First-principles data

Calculations on the Cu2 Mg1 Mn1 S4(100) surface (No. 121) (10.6 Å film) with DFT-LDA yield a density of states within about 0.2 eV of the Fermi level of 0.295 states/eV per atom, a spin polarisation near the Fermi level of 99.72 % and a largest spin moment on one atom of 3.967 μB.
Calculations on Sc substituting for V in D022 VAl3 (I4/mmm) (1 in 9) with DFT (PBEsol) yield a substitution energy of 0.04 eV.
With r2SCAN meta-GGA, we obtain for a sheet of SrGe2As2 an ionization potential of 4.58 eV.
With BEEF-vdW, we obtain for the Hf1 N3 Y2(10-10) surface (No. 164) (8.6 Å film) a work function of 3.58 eV.
Calculations on a neutral iridium vacancy (VIr) in Ir1 Rh9 Ti2 (No. 123) (48-atom cell, from the pure elements) with PET-OMat-S (machine-learned potential) yield a formation energy of 1.28 eV.
With r2SCAN meta-GGA, we obtain for Cl substituting for S (6-fold site) in RaCrS2 (P4/nmm) (1 in 16) a density of states within about 0.4 eV of the Fermi level of 0.192 states/eV per atom, a spin polarisation near the Fermi level of 96.35 %, a net spin moment of the cell of 33.01 μB and a largest spin moment on one atom of 3.844 μB.
With HSE12, we obtain for the Ir4 Ru1(110) surface (No. 87) (17.1 Å film) a density of states within about 0.2 eV of the Fermi level of 0.696 states/eV per atom.
With MACE-MPA-0 (machine-learned potential), we obtain for a neutral gold self-interstitial (Au<sub>i</sub>) in Ag5 Au1 Te8 (No. 82) (28-atom cell, from the pure elements) a formation energy of 0.21 eV.